When a Ta dopant on a Hf site next to a H interstitial defect in ferroelectric orthorhombic hafnium oxide (charge -3, spin 1/2, about C1 symmetry, nucleus: Ta with 1 H at 1.79 Å and 6 O at 2.11 to 2.35 Å, part of the defect and with the most spin) is calculated with r2SCAN on HSE06 geometries (remark: the electron may be partly the host's own), the Voronoi atomic spin population ρ is 0.626 electrons.